First-principles data

| formula | space group | theory | theoretical density [g/cc] | average nearest-neighbor distance [Å] | unit-cell edge length a [Å] | cell length c [Å] | mean Ag-site bond distance (CN = 14) [Å] |
|---|---|---|---|---|---|---|---|
| ZnPd$_3$Ag$_2$ | P4/mmm | DFT-r2SCAN | 10.83 | 2.689 | 2.938 | 10.67 | 2.962 |